Calculated properties

r2SCAN on r2SCAN+rVV10 geometries gives a surface Si atom (bonded to H and 3 Si; 0.2 Å below the adsorbate-free surface's top heavy atom) beside reacted HCOOH (split into CHO2 (on Si) and H (on Si)) on clean Si(100)-p(2×2) with buckled dimers (coverage 0.85 per nm²) (remark: other products may be lower) a Bader charge of Si (ground state) of 0.78 e and a Bader charge of Si (with the core hole, counting its charge) of -0.68 e.